DFT results

Formula	Space group	Case	Functional	Lowest zone-center optical phonon frequency (negative if imaginary) [cm-1]
sodium silver fluoride NaAgF2	P4/mmm	-	BLYP	98.55
delta-TiH2	Fm-3m	-1.2% uniaxial strain along [111]	DFT-PBEsol	1141
lanthanum zirconium oxide La4Zr3O12	R-3	-	DFT-PBEsol	71.44
MnPd2Ge	Fm-3m	on the lattice of MnCo2Ge	DFT-r2SCAN	201.3
NiAs-type titanium monoselenide	P63/mmc	-	DFT-PBE	166.1
barium zirconium titanium oxide Ba2ZrTiO6	P4mm	-	PET-MAD-S 1.6 (machine-learned potential)	92.48
hafnium tantalum nitride HfTaN2	P-6m2	in the unit cell of HfWN2	PET-OMat-S (machine-learned potential)	128.1
trigonal selenium	-	uniaxially strained by -1.5% along [11-20]	revPBE+D3	110.7
InGaSb2	P3m1	-2% biaxial strain in the (0001) plane	DFT-PBEsol	27.92
strontium titanium chromium oxide Sr2TiCrO6	P4/mmm	-	SevenNet-0 (machine-learned potential)	-195.2
AgInAsCl	P3m1	(0001)-plane biaxial strain: +2%, cell clamped out of plane	DFT-r2SCAN	23.79
lead cadmium selenide PbCd3Se4	R3m	-	PET-MAD-S 1.6 (machine-learned potential)	-25.01
beta-Si3N4	P63/m	at 16 GPa	DFT-PBEsol	159.6
intermetallic Ga3Zn	Pm-3m	-	DFT-PBEsol	75.60
Ga6N5P	Cm	-	MACE-MPA-0 (machine-learned potential)	98.28
NaLiBa6N2	P-6m2	-	MACE-MPA-0 (machine-learned potential)	11.96